DFT results

The (103) surface of Re2Fe (I4/mmm) was studied in r²SCAN (remark: on (103)), where its activation barrier E_a for dissociative adsorption of N2(g) calculated with the r2SCAN functional equals 0.00 eV. the Bi15 Rh1 Sb16 Y32 (100) surface (Pm-3m, cubic) was studied in r²SCAN (remark: on the Y8RhBi6Sb side of (100), next to Rh and Y), where its activation barrier E_a for dissociative adsorption of N2(g) calculated with the r2SCAN functional equals 0.02 eV, its r2SCAN activation energy for dissociation of adsorbed N2 equals 1.11 eV and its N2 dissociated-state energy with the fragments next to each other (r2SCAN meta-GGA) equals -1.32 eV.